r²SCAN run on V5RuSi2 [P-4m2], with the lattice vectors of V5RuGe2 finished: computed band-gap energy = 0.00 eV
HSE06 run on PbMg3TeSSe2 [Cm] finished: computed band-gap energy = 2.50 eV
MS2 run on ordered W0.25Mo0.75N [Pmm2] finished: computed band-gap energy = 0.00 eV
rev-vdW-DF2 run on SrSbAsO6 [P312] finished: computed band-gap energy = 3.21 eV
M05 run on Li2YO6I [R-3], at 8 gigapascals finished: computed band-gap energy = 6.37 eV
GGA-PBEsol run on Ga3Al4As7 [R3m] finished: computed band-gap energy = 0.94 eV
optB88-vdW run on Ge2Sn4Se5Te [P3m1], under biaxial strain of -1.5% in the (11-20) plane (remark: doubtful: the gap is so narrow that the bands may be crossed or inverted) finished: computed band-gap energy = 0.14 eV
HSE06+D3(BJ) run on ordered Hf0.5Ti0.5SSe [P1] finished: computed band-gap energy = 0.49 eV